Computed values

We ran PBEsol on tetragonal Fe3RuCu2Al6 [I4mm] and found that its bulk modulus B is 172 GPa. We ran PBEsol on hexagonal Mg2IrAl3 [P6_3/mmc] and found that its bulk modulus B is 105 GPa. We ran HSE06 on CaScCu2Si2 [P-3m1] and found that its bulk modulus B is 79 GPa. When rhombohedral SrNi4O8 [R-3m] is calculated with MACE-MPA-0 (machine-learned potential) (remark: doubtful: the cell is unstable against strain in DFT), the bulk modulus B is 135 GPa. When SrPt3Cu2 [P6/mmm] is calculated with HSE06, the bulk modulus B is 138 GPa. We ran PET-MAD-S 1.6 (machine-learned potential) on tetragonal SrAgF4 [I4/mcm] and found that its bulk modulus B is 66 GPa. We ran PET-OMAD-S+D3(BJ) (machine-learned potential) on rhombohedral Y2Sc2AlN5 [R3m] and found that its bulk modulus B is 196 GPa. We ran PET-OMat-S (machine-learned potential) on orthorhombic TaHfMo2P4 [Amm2] and found that its bulk modulus B is 184 GPa. We ran PET-OMat-S (machine-learned potential) on tetragonal FeNi5Ga2 [I4/mmm] and found that its bulk modulus B is 156 GPa. When tetragonal ordered Mo0.5W0.5Ni4 [P4/m] is calculated with PET-OMAD-S (machine-learned potential), the bulk modulus B is 235 GPa. We ran HSE06 on monoclinic Sr6Ag3Al2Sn [C2] (remark: doubtful: it relaxed to a cell whose proportions differ from the given one's by over 8%) and found that its bulk modulus B is 26 GPa. We ran PET-OMAD-S (machine-learned potential) on orthorhombic ZrTaZn [Imma] and found that its bulk modulus B is 128 GPa. We ran PBEsol on tetragonal SrAu2Te2 [I4/mmm] and found that its bulk modulus B is 59 GPa. We ran r2SCAN+D3(BJ) on triclinic PN2F5 [P1] (remark: doubtful) and found that its bulk modulus B is 6 GPa. We ran MACE-MPA-0 (machine-learned potential) on cubic perovskite CaNbO3 [Pm-3m] and found that its bulk modulus B is 191 GPa. We ran LDA on cubic LiCdBi [F-43m] and found that its bulk modulus B is 41 GPa. When tetragonal Y3OsZn2 [P4/mmm] is calculated with r²SCAN, the bulk modulus B is 81 GPa. We ran SevenNet-0 (machine-learned potential) on orthorhombic Al3CuNi2 [Imma] and found that its bulk modulus B is 116 GPa. We ran LDA on rhombohedral CsRbSn2O3 [R-3m] and found that its bulk modulus B is 30 GPa. We ran HSE06 on trigonal VTaNbC3 [P-3m1] and found that its bulk modulus B is 336 GPa. We ran HSE06+D3(BJ) on tetragonal LuBi3O4Br4 [I4mm] and found that its bulk modulus B is 47 GPa. We ran PET-OMAD-S (machine-learned potential) on trigonal SnGeSi4 [P3m1] and found that its bulk modulus B is 72 GPa. We ran PET-OMat-S (machine-learned potential) on monoclinic Be2Si2PBi3 [C2] and found that its bulk modulus B is 55 GPa. We ran SOGGA on tetragonal copper(I) tetrabromoaluminate (CuAlBr4) [I-4] and found that its bulk modulus B is 9 GPa.